First-principles data

* gaseous MnCp(CO)2(N2), name: dicarbonyl(cyclopentadienyl)(dinitrogen)manganese: binary-encounter-Bethe (BEB) theory on G0W0 levels//ωB97X-D3(BJ) (remark: not checked against measurements) total ionisation cross section σ_ion for 8 eV electrons 0.0924 Å², total ionisation cross section σ_ion for 10 eV electrons 0.729 Å², total ionisation cross section σ_ion for 12 eV electrons 1.69 Å², total ionisation cross section σ_ion for 15 eV electrons 3.36 Å², total ionisation cross section σ_ion for 20 eV electrons 7.96 Å², total ionisation cross section σ_ion for 30 eV electrons 15.5 Å²
* gaseous Sn(allyl), name: (allyl)tin: binary-encounter-Bethe (BEB) theory on G0W0 levels//ωB97X-D3(BJ) (remark: not checked against measurements) total ionisation cross section σ_ion for 8 eV electrons 0.543 Å², total ionisation cross section σ_ion for 10 eV electrons 1.51 Å², total ionisation cross section σ_ion for 12 eV electrons 2.77 Å², total ionisation cross section σ_ion for 15 eV electrons 4.54 Å², total ionisation cross section σ_ion for 20 eV electrons 7.50 Å², total ionisation cross section σ_ion for 30 eV electrons 11.1 Å²